[SCAN+rVV10] Pd20Te7 (R-3), S substituting for Te (12-fold site), 1 in 14: density of states within about 0.4 eV of the Fermi energy = 0.430 states/eV per atom
[HISS] ScZnGe (P63/mmc), Sb substituting for Ge, 1 in 12: density of states within about 0.4 eV of the Fermi energy = 0.176 states/eV per atom
[DFT-r2SCAN] PtNi₂Al₃ (P4/mmm, no. 123): density of states within about 0.4 eV of the Fermi energy = 0.387 states/eV per atom
[DFT-HSE06] Cr3PtN (Pm-3m), B substituting for N, 1 in 8: density of states within about 0.4 eV of the Fermi energy = 0.446 states/eV per atom, spin polarization near the Fermi level = 31.84 %, maximum atom-resolved spin moment = 3.200 μB
[r2SCAN+D3(BJ)-ATM] Sr₂Zn₄InAl₃ (P4̄m2, no. 115): density of states within about 0.4 eV of the Fermi energy = 0.352 states/eV per atom
[DFT-r2SCAN] Sc₆IrAg₅ (C2/m, no. 12): density of states within about 0.4 eV of the Fermi energy = 0.725 states/eV per atom
[EV93] L10 MnPd (P4/mmm, no. 123), Bi incorporated on the Mn sublattice (Bi_Mn), 1 in 16: density of states within about 0.4 eV of the Fermi energy = 0.422 states/eV per atom, spin polarization near the Fermi level = 2.27 %, net μ_spin per cell = 3.925 μB, maximum atom-resolved spin moment = 3.962 μB
[r2SCAN+rVV10] Ta₂Mn₃Ge (R3̄m, no. 166): density of states within about 0.4 eV of the Fermi energy = 0.730 states/eV per atom, spin polarization near the Fermi level = 9.44 %, maximum atom-resolved spin moment = 1.957 μB
[r2SCAN+D3(BJ)-ATM+SOC] LaRh₂GaGe (I4mm, no. 107), Zn incorporated on the Ga sublattice (Zn_Ga), 1 in 5: density of states within about 0.4 eV of the Fermi energy = 0.475 states/eV per atom
[HISS] ZrTaW₄ (P6₃mc, no. 186): density of states within about 0.4 eV of the Fermi energy = 0.365 states/eV per atom, energy relative to the composition-weighted average of TaW₂ and ZrW₂ in their P63/mmc forms = -17.92 meV atom⁻¹
[DFT-PBEsol] Mo₁₂PtGe₃ (Pmmm, no. 47), neutral Ge monovacancy (V_Ge) (site 2 of 2), 32-atom cell: density of states within about 0.4 eV of the Fermi energy = 0.579 states/eV per atom
[DFT-r2SCAN] NbV₃O₈ (Pm, no. 6), neutral vanadium monovacancy (v_V) (site 1 of 3), 24-atom cell: density of states within about 0.4 eV of the Fermi energy = 0.188 states/eV per atom, spin polarization near the Fermi level = 98.39 %, net μ_spin per cell = 3 μB, maximum atom-resolved spin moment = 0.868 μB
[DFT-r2SCAN] Cu₃AsS₄ (P4̄3m, no. 215), Sn incorporated on the As sublattice (Sn_As), 1 in 4: density of states within about 0.4 eV of the Fermi energy = 0.371 states/eV per atom
[r2SCAN+D3(BJ)] V3Te2 (I4/mmm): density of states within about 0.4 eV of the Fermi energy = 0.668 states/eV per atom
[HSE12s] MgRh2 (Fd-3m), In substituting for Mg, 1 in 8: density of states within about 0.4 eV of the Fermi energy = 0.543 states/eV per atom
[DFT-PBEsol] Mg₆PtIn₂ (P31m, no. 157), Ag incorporated on the In sublattice (Ag_In), 1 in 12: density of states within about 0.4 eV of the Fermi energy = 0.353 states/eV per atom
[vdW-DF-cx] Y2TaPt4Ge3 (C222): density of states within about 0.4 eV of the Fermi energy = 0.576 states/eV per atom
[rVV10] Mo3VS5Se3 (P3m1), neutral Mo vacancy (site 3 of 3), 36-atom cell: density of states within about 0.4 eV of the Fermi energy = 0.329 states/eV per atom, spin polarization near the Fermi level = -12.24 %, net μ_spin per cell = 2.607 μB, maximum atom-resolved spin moment = 0.789 μB
[HISS] Sc2Ni4GaGe3 (P-4m2), Zn substituting for Ge (4-fold site), 1 in 12: density of states within about 0.4 eV of the Fermi energy = 0.452 states/eV per atom
[DFT-r2SCAN] Sc₃As₂ (Pnma, no. 62), Zn incorporated on the As sublattice (Zn_As) (7-fold site), 1 in 16: density of states within about 0.4 eV of the Fermi energy = 0.752 states/eV per atom
[r2SCAN+SOC] Y2IrAuC (P4/mmm), Ni substituting for Au, 12.5% Ni: density of states within about 0.4 eV of the Fermi energy = 0.350 states/eV per atom
[DFT-PBEsol] Sc5Sb3S (P63/mcm): density of states within about 0.4 eV of the Fermi energy = 0.702 states/eV per atom, G_VRH = 56.89 GPa, Young's modulus E in the Hill approximation = 140.6 GPa, elastic tensor component C11 = 186.4 GPa, elastic tensor component C12 = 60.27 GPa, elastic tensor component C13 = 43.54 GPa
[DFT-PBEsol] Zr₂PdNi₃Al₂ (P3m1, no. 156), neutral Ni-on-Al antisite defect (Ni_Al) (next to 6 Ni), 32-atom cell: density of states within about 0.4 eV of the Fermi energy = 0.643 states/eV per atom
[r2SCAN+D3(BJ)-ATM] paramontroseite vanadium(IV) oxide, Hf incorporated on the vanadium sublattice (Hf_V), 1 in 8 (remark: doubtful: the cells may differ in a second way, such as a distortion that only some of them made, so their differences needn't come from the stated change): density of states within about 0.4 eV of the Fermi energy = 0.379 states/eV per atom, maximum atom-resolved spin moment = 1.083 μB
[LAK] RhAl₃ (P4₂/mnm, no. 136), Ir incorporated on the Rh sublattice (Ir_Rh), 1 in 8: density of states within about 0.4 eV of the Fermi energy = 0.199 states/eV per atom
[DFT-r2SCAN] Au2InSn3 (P-6m2): density of states within about 0.4 eV of the Fermi energy = 0.434 states/eV per atom
[EV93] MnFeGe (P6̄2m, no. 189): density of states within about 0.4 eV of the Fermi energy = 0.720 states/eV per atom, spin polarization near the Fermi level = -31.36 %, maximum atom-resolved spin moment = 3.051 μB
[HSE12] Ti₂ZnN MAX phase: density of states within about 0.4 eV of the Fermi energy = 0.306 states/eV per atom
[DFT-HSE06] TiNbZn₄ (F4̄3m, no. 216), neutral Zn monovacancy (V_Zn), 24-atom cell: density of states within about 0.4 eV of the Fermi energy = 0.705 states/eV per atom
[DFT-PBEsol] Pt₅Pd₂Zn (Pbam, no. 55), Fe incorporated on the Pd sublattice (Fe_Pd), 1 in 8: density of states within about 0.4 eV of the Fermi energy = 1.021 states/eV per atom, spin polarization near the Fermi level = -0.66 %, net μ_spin per cell = 4.563 μB, maximum atom-resolved spin moment = 3.200 μB
[BEEF-vdW] Pt₂PdAl (P4/mbm, no. 127), Co incorporated on the Pt sublattice (Co_Pt), 1 in 16: density of states within about 0.4 eV of the Fermi energy = 0.567 states/eV per atom, spin polarization near the Fermi level = -12.45 %, net μ_spin per cell = 2.661 μB, maximum atom-resolved spin moment = 1.707 μB
[DFT-r2SCAN] V₂Pd₂C (R3̄m, no. 166): density of states within about 0.4 eV of the Fermi energy = 0.857 states/eV per atom